Simulation summary

trigonal Ca2Ga2S3Se2 (P-3m1), n-type carriers; HSE06 with spin–orbit coupling; thermopower S with 1e+18 carriers/cm³ at 900 K -445 uV/K; thermopower S with 1e+19 carriers/cm³ at 900 K -251 uV/K; thermopower S with 1e+20 carriers/cm³ at 900 K -81 uV/K
rankinite (Ca3O7Si2), p-type carriers; HSE06 with spin–orbit coupling; thermopower S with 1e+18 carriers/cm³ at 900 K 771 uV/K; thermopower S with 1e+19 carriers/cm³ at 900 K 573 uV/K; thermopower S with 1e+20 carriers/cm³ at 900 K 375 uV/K; thermopower S with 1e+21 carriers/cm³ at 900 K 180 uV/K
tetragonal Cd2MgSe4Zn (I-4), n-type carriers; r2SCAN with spin–orbit coupling; thermopower S with 1e+18 carriers/cm³ at 900 K -395 uV/K; thermopower S with 1e+19 carriers/cm³ at 900 K -207 uV/K; thermopower S with 1e+20 carriers/cm³ at 900 K -73 uV/K
trigonal AgScTe2 (P-3m1), p-type carriers; HSE06 with spin–orbit coupling; thermopower S with 1e+18 carriers/cm³ at 900 K 157 uV/K; thermopower S with 1e+19 carriers/cm³ at 900 K 249 uV/K; thermopower S with 1e+20 carriers/cm³ at 900 K 138 uV/K
Ba2AgScO4 (P4/mmm), electrons; HSE06 with spin–orbit coupling; thermopower S with 1e+18 carriers/cm³ at 900 K -735 uV/K; thermopower S with 1e+19 carriers/cm³ at 900 K -537 uV/K; thermopower S with 1e+20 carriers/cm³ at 900 K -339 uV/K; thermopower S with 1e+21 carriers/cm³ at 900 K -146 uV/K
rhombohedral P2S6Sn2 (R-3), n-type carriers; r2SCAN with spin–orbit coupling; thermopower S with 1e+18 carriers/cm³ at 900 K -736 uV/K; thermopower S with 1e+19 carriers/cm³ at 900 K -538 uV/K; thermopower S with 1e+20 carriers/cm³ at 900 K -339 uV/K; thermopower S with 1e+21 carriers/cm³ at 900 K -140 uV/K
orthorhombic AlGaN2 (Pmc21), p-type carriers; r2SCAN with spin–orbit coupling; thermopower S with 1e+18 carriers/cm³ at 900 K 802 uV/K; thermopower S with 1e+19 carriers/cm³ at 900 K 604 uV/K; thermopower S with 1e+20 carriers/cm³ at 900 K 407 uV/K; thermopower S with 1e+21 carriers/cm³ at 900 K 216 uV/K
beta-MgMoO4, n-type carriers; r2SCAN with spin–orbit coupling; thermopower S with 1e+18 carriers/cm³ at 900 K -815 uV/K; thermopower S with 1e+19 carriers/cm³ at 900 K -617 uV/K; thermopower S with 1e+20 carriers/cm³ at 900 K -419 uV/K; thermopower S with 1e+21 carriers/cm³ at 900 K -224 uV/K
Zn2VO3(PO4) (Cm), holes; HSE06 with spin–orbit coupling; thermopower S with 1e+18 carriers/cm³ at 900 K 745 uV/K; thermopower S with 1e+19 carriers/cm³ at 900 K 547 uV/K; thermopower S with 1e+20 carriers/cm³ at 900 K 351 uV/K; thermopower S with 1e+21 carriers/cm³ at 900 K 174 uV/K
tetragonal HgMgTe2 (I-42d), p-type carriers; r2SCAN with spin–orbit coupling; thermopower S with 1e+18 carriers/cm³ at 900 K 640 uV/K; thermopower S with 1e+19 carriers/cm³ at 900 K 452 uV/K; thermopower S with 1e+20 carriers/cm³ at 900 K 260 uV/K; thermopower S with 1e+21 carriers/cm³ at 900 K 105 uV/K
orthorhombic O2Rb2Sn (P212121), p-type carriers; HSE06 with spin–orbit coupling; thermopower S with 1e+18 carriers/cm³ at 900 K 698 uV/K; thermopower S with 1e+19 carriers/cm³ at 900 K 500 uV/K; thermopower S with 1e+20 carriers/cm³ at 900 K 304 uV/K; thermopower S with 1e+21 carriers/cm³ at 900 K 122 uV/K
monoclinic Au2BaO16S4 (C2/m), p-type carriers; r2SCAN with spin–orbit coupling (remark: The holes are so heavy that they may hop rather than move in bands, which the calculation assumes); thermopower S with 1e+18 carriers/cm³ at 900 K 804 uV/K; thermopower S with 1e+19 carriers/cm³ at 900 K 606 uV/K; thermopower S with 1e+20 carriers/cm³ at 900 K 407 uV/K; thermopower S with 1e+21 carriers/cm³ at 900 K 203 uV/K
triclinic Hg2P2O7·2H2O (P-1), p-type carriers; HSE06 with spin–orbit coupling (remark: The holes are so heavy that they may hop rather than move in bands, which the calculation assumes); thermopower S with 1e+18 carriers/cm³ at 900 K 791 uV/K; thermopower S with 1e+19 carriers/cm³ at 900 K 592 uV/K; thermopower S with 1e+20 carriers/cm³ at 900 K 394 uV/K; thermopower S with 1e+21 carriers/cm³ at 900 K 192 uV/K
orthorhombic Al2BaGe2 (Pnma), p-type carriers; r2SCAN with spin–orbit coupling (remark: The undoped crystal's own electrons and holes change the coefficient by 10 μV/K or more up to 10²⁰ per cm³ at 300 K, up to 10²⁰ at 600 K and up to 10²⁰ at 900 K, and the second set's often at heavier doping and lower temperature too. Those values, of which some even have their sign reversed, hang on the overlap, and on giving electrons and holes the same relaxation time. r2SCAN can close a real gap. HSE06 gives these bands no gap); thermopower S with 1e+18 carriers/cm³ at 900 K -29 uV/K; thermopower S with 1e+19 carriers/cm³ at 900 K -27 uV/K; thermopower S with 1e+20 carriers/cm³ at 900 K 4 uV/K; thermopower S with 1e+21 carriers/cm³ at 900 K 76 uV/K
double perovskite LiO6ReSr2 (I4/m), p-type carriers; HSE06 with spin–orbit coupling; thermopower S with 1e+18 carriers/cm³ at 900 K 871 uV/K; thermopower S with 1e+19 carriers/cm³ at 900 K 672 uV/K; thermopower S with 1e+20 carriers/cm³ at 900 K 474 uV/K; thermopower S with 1e+21 carriers/cm³ at 900 K 276 uV/K
cubic SSr (Pm-3m), p-type carriers; r2SCAN with spin–orbit coupling; thermopower S with 1e+18 carriers/cm³ at 900 K 697 uV/K; thermopower S with 1e+19 carriers/cm³ at 900 K 499 uV/K; thermopower S with 1e+20 carriers/cm³ at 900 K 305 uV/K; thermopower S with 1e+21 carriers/cm³ at 900 K 145 uV/K